DFT results

BTe (space group P6_3/mmc) by DFT-HSE06 => calculated minimum direct band gap 3.04 eV